Simulation summary

Compound  Symmetry  System  Method  Remark  Result
AuZnTa$_{6}$  P4/mmm  -  PET-OMAD-S (machine-learned potential)  -  K$_{0}$ 180 GPa
PtN2  Pa-3  -1.5% biaxial strain in the (111) plane  N12  -  average electron effective mass 0.47 m₀
UMo4C4  I4/m, no. 87  -  optB88-vdW  doubtful: it includes the strain energy of another functional's geometry  E$_{f}$ -0.3 eV/atom
CrTa$_{11}$  Cmmm  at p = 16 GPa  r²SCAN  -  atomic volume 16 A^3/atom
WV$_{2}$Ti  Immm  -2% (100) biaxial strain  HSE12s  -  atomic volume 15 A^3/atom
Hg$_{4}$PbMg$_{2}$Se$_{7}$  R3m  at p = 4 GPa  HSE06  -  lattice parameter a 4.240 Å; length of lattice vector c 74.89 Å; mass per unit volume 6.884 g/cc; ⟨d$_{NN}$⟩ 2.592 Å; shortest Pb–neighbor distance in the first coordination shell 2.833 Å; maximum first-shell Pb–neighbour separation r$_{max}$ 3.035 Å
CH$_{3}$Cl  Cmc2$_{1}$  at p = 6 GPa  HSE06+D3  -  maximum first-shell C–neighbour separation r$_{max}$ 1.083 Å; relative volume variation -27.15 %
Pt$_{3}$RuZr$_{2}$Si$_{4}$  P-4m2  -  PBEsol  -  DOS within ~0.2 eV of E$_{F}$ 0.336 states/eV per atom
Ni$_{4}$LaCaAs$_{4}$  P4/mmm  -  HSE12  -  K$_{0}$ 113 GPa
TaMoTiC$_{3}$  P3m1  -  HSEsol  -  calculated band-gap energy 0.0 eV
Ga$_{4}$Ni$_{3}$CoIr$_{4}$Fe$_{2}$Zr$_{2}$  Fmm2  -  BLYP  -  calculated band-gap energy 0.0 eV
Hf$_{2}$Ge  I4/mcm  uniaxially strained by +1.5% along [001]  r²SCAN  doubtful  DOS within ~0.2 eV of E$_{F}$ 0.361 states/eV per atom
Al$_{2}$Cu$_{4}$Ni  I4mm  -  PBEsol  -  atomic volume 12 A^3/atom
Ti3Cu  Pm-3m  on the lattice of Zr3Cu  r²SCAN  -  net spin moment 1.3 Bohr magnetons per atom
Ga$_{5}$Fe$_{2}$Ba  Immm  -  PBEsol  -  net spin moment 0.3 Bohr magnetons per atom
NaLiCrO4  I-4  -  r²SCAN  -  atomic volume 15 A^3/atom